Calculated properties

DFT-PBEsol gives a neutral Sn vacancy in cubic BaSnO3 (Pm-3m) (35-atom cell, from the pure elements) a defect formation enthalpy ΔHf of 10.71 eV.